Calculated properties

Within r²SCAN, Ti$_4$MoWAl$_6$ (space group C2/m) (+1.6% [010] uniaxial strain, lateral dimensions fixed) is found to have a density of states N(E) averaged over approximately E$_F$ ± 0.4 eV of 0.580 states/eV per atom, an elastic strain energy of 2.832 meV atom⁻¹ and a σ$_{uniaxial}$ (tensile > 0) of 3.732 GPa.

Within rVV10, Ti$_2$Pt$_2$S$_3$Se$_5$ (space group Pm) (uniaxial strain ∥ [001]: +1.5%) is found to have a density of states N(E) averaged over approximately E$_F$ ± 0.4 eV of 0.300 states/eV per atom, an elastic strain energy of 0.375 meV atom⁻¹ and a σ$_{uniaxial}$ (tensile > 0) of 0.406 GPa.

NbAl5 (space group P6322) was studied in HSE06, where its density of states N(E) averaged over approximately E$_F$ ± 0.4 eV equals 0.446 states/eV per atom.

Hf2ZrVZn2Ga2 (space group C222) was studied in HISS, where its density of states N(E) averaged over approximately E$_F$ ± 0.4 eV equals 0.426 states/eV per atom and its mixing energy relative to HfZrZnGa and HfVZnGa in the I$\bar{4}$m2 structure equals 32.66 meV atom⁻¹.